- lithium barium arsenide (LiBa2As2) (C2/m, #12): DFT-HSE06 calculated band gap 1.18 eV
- Zn3SbI3 (Pm, #6): DFT-HSE06 calculated band gap 1.90 eV
- AmHf(BO3)2 (R-3c, #167): DFT-HSE06 calculated band gap 2.42 eV
- lanthanum zinc sulfide (La2ZnS4) (Pnma, #62): DFT-HSE06 calculated band gap 3.58 eV